Simulation summary

compound  symmetry  functional  result
C$_4$H$_6$ClN$_3$O$_5$  Pca2$_1$, no. 29  r²SCAN+rVV10  average Bader charge of C 0.93 e; average Bader charge of H 0.41 e; average Bader charge of O -1.09 e; average Bader charge of N -1.33 e; average Bader charge of Cl 3.31 e
Ni$_2$O$_5$Zn  Pmmn, no. 59  r²SCAN+U+rVV10  average Bader charge of Zn 1.37 e; average Bader charge of Ni 1.36 e; average Bader charge of O -0.82 e
Cu(IO3)(OH)  Pnma  r²SCAN+rVV10  average Bader charge of Cu 1.25 e; average Bader charge of H 0.63 e; average Bader charge of I 2.69 e; average Bader charge of O -1.14 e
O$_5$PuRb$_2$  P4/mmm, no. 123  r²SCAN  average Bader charge of Rb 0.90 e; average Bader charge of Pu 2.74 e; average Bader charge of O -0.91 e
Fe$_2$Sc$_3$Si$_3$  Cmcm, no. 63  r²SCAN  average Bader charge of Sc 1.54 e; average Bader charge of Fe -0.59 e; average Bader charge of Si -1.14 e
NbPTi  Pnma, no. 62  r²SCAN  average Bader charge of Ti 1.10 e; average Bader charge of Nb 0.76 e; average Bader charge of P -1.86 e
GeSb$_2$SeY$_4$  P2/m, no. 10  r²SCAN+rVV10  average Bader charge of Y 1.74 e; average Bader charge of Ge -2.02 e; average Bader charge of Sb -1.72 e; average Bader charge of Se -1.49 e
calcium metastannate  C2/c, no. 15  r²SCAN  average Bader charge of Ca 1.61 e; average Bader charge of Sn 2.59 e; average Bader charge of O -1.40 e
Al$_8$Fe$_4$Gd  I4/mmm, no. 139  r²SCAN  average Bader charge of Gd 1.35 e; average Bader charge of Fe -1.85 e; average Bader charge of Al 0.76 e
Cl$_6$CrCuNa  C2, no. 5  r²SCAN+U  average Bader charge of Na 0.90 e; average Bader charge of Cu 1.05 e; average Bader charge of Cr 1.68 e; average Bader charge of Cl -0.60 e
Ag$_4$HfZn$_5$  P4/mmm, no. 123  r²SCAN  average Bader charge of Hf 0.99 e; average Bader charge of Ag -0.31 e; average Bader charge of Zn 0.05 e
Au$_3$Ba$_3$Zn$_8$  C2/m, no. 12  r²SCAN  average Bader charge of Ba 1.24 e; average Bader charge of Au -1.10 e; average Bader charge of Zn -0.05 e
Ni7GeP2  I4/mmm  r²SCAN  average Bader charge of Ni 0.09 e; average Bader charge of Ge 0.14 e; average Bader charge of P -0.37 e
H$_3$O$_{19}$SV$_3$Zn$_7$  P6$_3$mc, no. 186  r²SCAN  average Bader charge of Zn 1.43 e; average Bader charge of V 2.29 e; average Bader charge of H 0.59 e; average Bader charge of S 4.07 e; average Bader charge of O -1.20 e
Zr4As3P  R-3m  r²SCAN  average Bader charge of Zr 1.69 e; average Bader charge of As -1.63 e; average Bader charge of P -1.86 e
O$_6$PtRb$_2$Tl$_2$  C2/m, no. 12  r²SCAN  average Bader charge of Rb 0.86 e; average Bader charge of Tl 1.45 e; average Bader charge of Pt 1.63 e; average Bader charge of O -1.04 e
Au$_7$Ca$_3$Sn$_4$  Imm2, no. 44  r²SCAN  average Bader charge of Ca 1.45 e; average Bader charge of Au -0.71 e; average Bader charge of Sn 0.15 e
Ca$_5$Zn$_6$  Cmmm, no. 65  r²SCAN  average Bader charge of Ca 1.32 e; average Bader charge of Zn -1.10 e
AlNi$_9$Sb$_2$  P4/mmm, no. 123  r²SCAN  average Bader charge of Ni -0.30 e; average Bader charge of Al 1.96 e; average Bader charge of Sb 0.36 e
C$_{18}$H$_{14}$N$_2$O$_3$S  P-1, no. 2  r²SCAN+rVV10  average Bader charge of C 0.06 e; average Bader charge of H 0.08 e; average Bader charge of O -1.12 e; average Bader charge of N -1.04 e; average Bader charge of S 3.12 e
Hf2NbN3  C2/m  r²SCAN  average Bader charge of Hf 2.13 e; average Bader charge of Nb 1.59 e; average Bader charge of N -1.95 e
CoMo$_2$Ni  Pmm2, no. 25  r²SCAN  average Bader charge of Mo 0.42 e; average Bader charge of Co -0.37 e; average Bader charge of Ni -0.48 e
AuZn$_5$  Cm, no. 8  r²SCAN  average Bader charge of Au -0.72 e; average Bader charge of Zn 0.14 e
Al$_4$Ge$_{11}$La$_{10}$  C2/m, no. 12  r²SCAN  average Bader charge of La 1.34 e; average Bader charge of Al 0.40 e; average Bader charge of Ge -1.36 e
Au$_5$Ca$_2$Zn$_4$  Immm, no. 71  r²SCAN  average Bader charge of Ca 1.45 e; average Bader charge of Au -0.79 e; average Bader charge of Zn 0.27 e
Ni$_2$PtZn$_2$  C2/m, no. 12  r²SCAN  average Bader charge of Ni 0.01 e; average Bader charge of Pt -0.87 e; average Bader charge of Zn 0.42 e
lithium calcium orthosilicate  I-42m, no. 121  r²SCAN  average Bader charge of Li 0.89 e; average Bader charge of Ca 1.61 e; average Bader charge of Si 3.30 e; average Bader charge of O -1.67 e
Pa$_3$Rb$_2$Se$_8$Tl  Cm, no. 8  r²SCAN+rVV10  average Bader charge of Rb 0.82 e; average Bader charge of Tl 0.53 e; average Bader charge of Pa 2.13 e; average Bader charge of Se -1.07 e
Ca$_2$O$_6$ScW  C2/m, no. 12  r²SCAN+U  average Bader charge of Ca 1.61 e; average Bader charge of Sc 2.09 e; average Bader charge of W 2.87 e; average Bader charge of O -1.36 e
AuCoLa$_4$  C2/c, no. 15  r²SCAN  average Bader charge of La 0.97 e; average Bader charge of Co -1.81 e; average Bader charge of Au -2.07 e
C$_3$HfTi$_2$  Immm, no. 71  r²SCAN  average Bader charge of Hf 2.03 e; average Bader charge of Ti 1.80 e; average Bader charge of C -1.88 e
Ni$_3$Zn$_2$  Fdd2, no. 43  r²SCAN  average Bader charge of Ni -0.17 e; average Bader charge of Zn 0.25 e